DFT results

Formula	Symmetry	Case	Method	Remark	Result	expt.
Heusler MnRu2Sn(110) slab	-	8.7 Å thick film	DFT (r2SCAN)	not the ground state	electronic density of states near the Fermi level (within about 0.2 eV) 0.849 states/eV per atom; spin polarization near the Fermi level 51.73 %; largest local magnetic moment (spin contribution) 4.000 μ_B	-
tetragonal intermetallic CaAu4Cd2(100) slab	I4/mmm	10.6 Å thick film	r²SCAN+SOC	doubtful: it includes the strain energy of another functional's geometry	surface energy σ 1.09 J/m2	-
NbMo3Cu2Al6	P3m1	-	hybrid DFT (HSE06)	-	calculated band gap E_g 0.00 eV	-
monoclinic Bi8TeSe3S2	Pm	-	rev-vdW-DF2	-	ΔH_mix relative to Bi4Se2S (R-3m) and Bi4Te2S (R-3m) 1.961 meV per atom	-
tetragonal yttrium zirconium phosphide (Y2ZrP3)	I4/mmm	-	PET-OMat-S (machine-learned potential)	without LO-TO splitting	highest-frequency Γ mode without LO–TO splitting 323 cm⁻¹	-
orthorhombic barium gold arsenide (Ba2Au5As3)	C222	Zn_Au center (site 4 of 4), 1-in-15 replacement	DFT (PBEsol)	-	a-axis lattice constant 6.942 Å; cell parameter along the b axis 6.966 Å; cell parameter along the c axis 9.567 Å; average bond length at the dopant site (5 nearest neighbors) 2.578 Å; volumetric strain based on volume per atom -0.508 %	-
rhombohedral Ge	R-3m	-	hybrid DFT (HSE06)	doubtful: the k-mesh, or the interpolation on it, may be too coarse	electronic density of states near the Fermi level (within about 0.4 eV) 0.306 states/eV per atom	-
monoclinic Al5P2As2Sb(010) slab	Cm	8.0 Å thick film	PET-OMAD-S (machine-learned potential)	-	surface energy σ 0.78 J/m2	-
Ta2Ni3	P4/nmm	Nb substituting for Ta (10-fold site), 1 in 16	BEEF-vdW	-	electronic density of states near the Fermi level (within about 0.4 eV) 0.541 states/eV per atom	-
orthorhombic intermetallic Pd6CuZn2(100) slab	Fmmm	8.0 Å thick film	HSEsol	doubtful: it includes the strain energy of another functional's geometry	surface energy σ 1.69 J/m2	-
trigonal indium gallium selenide (In7GaSe8)	P3m1	V_In (q = 0) center (site 7 of 7), 48-atom supercell, referenced to the pure elements	r²SCAN+D4	-	formation enthalpy 2.85 eV	-
cubic intermetallic Sc2IrAg(110) slab	Fm-3m	9.3 Å thick film	DFT (PBEsol)	-	calculated band gap E_g 0.00 eV	-
tetragonal lithium gallium oxide (LiGaO2)	I-42d	(110) surface plane, 7.9 Å thick film	DFT (PBEsol)	-	calculated minimum vertical band gap 2.680 eV	bulk LiGaO2 (orthorhombic, Pna21): band gap = 5.6 eV
AgCuAu2Sn2	Cmme	(110) surface, 5.3 Å film	vdW-DF-C09	-	work function φ 4.58 eV	-
LaPS	Pnma	Ge substituting for P, 1 in 8	DFT (PBEsol)	doubtful	substitutional energy 0.95 eV	-
monoclinic GeC	P2/m	-	HISS	-	calculated minimum vertical band gap 1.330 eV	-
tetragonal copper cadmium oxide (Cu2CdO4)	I41/a	-	HISS+SOC	-	calculated widest gap in the density of states around E_F 2.482 eV; calculated E_gap (HOMO-LUMO) 2.482 eV	-
trigonal intermetallic Pt3Pd2Zn4	P-3m1	V_Pd (q = 0) center, 36-atom supercell, referenced to the pure elements	DFT (LDA)	doubtful: it includes the strain energy of another functional's geometry	formation enthalpy 2.04 eV	-
monoclinic indium gallium aluminum nitride (In3Ga4AlN8)	Pm	-	DFT (r2SCAN)	-	a-axis lattice constant 5.387 Å; cell parameter along the b axis 3.300 Å; cell parameter along the c axis 11.52 Å	-
monoclinic barium gold bismuth selenide (BaAuBiSe3)	P21/m	-	DFT (r2SCAN)	doubtful	conduction-band effective mass 0.30 m₀	-
monoclinic chromium silver sulfide (Cr2AgS4)	C2/m	-	DFT (r2SCAN)	-	electronic density of states near the Fermi level (within about 0.2 eV) 0.363 states/eV per atom; spin polarization near the Fermi level 69.05 %; largest local magnetic moment (spin contribution) 2.844 μ_B	-
monoclinic sodium bismuth hafnium oxide (NaBiHf2O6)	C2/m	Na_Hf (q = 0) center, cell size N_atoms = 30	DFT (r2SCAN)	doubtful	net μ_spin per cell 0.333 μ_B; largest local magnetic moment (spin contribution) 0.046 μ_B	-
monoclinic Zn6S5Se	Pm	V_S (q = 0) center (site 5 of 5), cell size N_atoms = 24	r²SCAN+SOC	-	calculated widest gap in the density of states around E_F 1.804 eV; calculated E_gap (HOMO-LUMO) 1.804 eV	-
intermetallic Ca4Pt2Pd	-	(0001)-oriented film, about 8 Å thick, orientation given in the ordered crystal's axes, with strontium in place of the outermost calcium	mBEEF	doubtful	work function φ 2.35 eV	-